Calculated properties

monoclinic ZrO2, nitrogen on the oxygen site complexed with aluminum on the zirconium site, charge +3, spin 1/2, on the O site with 3 Zr at a mean 2.09 Å, about C1 symmetry, nucleus: Zr with 7 O at 2.03 to 2.40 Å, 3.38 Å from the atom with the most spin; DD-PBE0 on HSE06 geometries (remark: the isotropic part is numerically unsure by about 3 MHz; the isotropic part lacks core polarization); a_iso(⁹¹Zr) -5.08 MHz